Computed values

Q: What does revTPSS give for GeNbSiW [Pmm2, #25]?
A: The density of states within about 0.2 eV of the Fermi level is 0.521 states/eV per atom.

Q: What does PBEsol give for KAlMo2O8 [P-3m1] (at 6 GPa)?
A: The static permittivity is 6.7.